First-principles data

Q: What does r2SCAN give for ordered Ba0.125Ca0.875CuN (space group I-4m2)?
A: The shear modulus is 47 GPa and the Young's modulus is 122 GPa.

Task: estimate the r2SCAN result for HfN3Ti2 (space group P-3m1).
Answer: density 8.55 g/cm³, energy above competing phases 37 meV/atom, cohesive energy 6.91 eV/atom and states at Fermi level 0.36 per eV per atom

Q: What does r2SCAN give for a neutral V_N center in N9Sc5Zn6 (space group R-3m) (μ_N at the N-rich limit)?
A: The formation energy is 0.45 eV.

Task: estimate the HSE06 result for Mg7O40RhSn15Tl (space group P1).
Answer: volume 13.0 Å³/atom